DFT results

[r2SCAN meta-GGA] InGaZnO4 in the amorphous phase, Ga atom (bonded to 4 O; 3.92 Å from the defect) at interstitial H (charge -1; as a hydroxyl; nearest metals Zn at 2.3 Å, Ga at 2.5 Å, Zn at 2.8 Å, Ga at 2.9 Å and Ga at 3.2 Å) (remark: not checked against measurements; a learned potential made the glass; it may ionize in a larger cell; metals trap two of the electrons, and in HSE06 such forms are almost never as stable as charge +1; includes a lasting rearrangement of the glass; without the cell's charged background, about 0.2 eV higher per unit of positive charge; with the core hole its sign may differ): initial-state Ga 1s core-level binding energy shift relative to the Ga average in the defect-free film = 0.04 eV, initial-state ΔBE(Ga 1s) vs. the same atom without the defect = -0.04 eV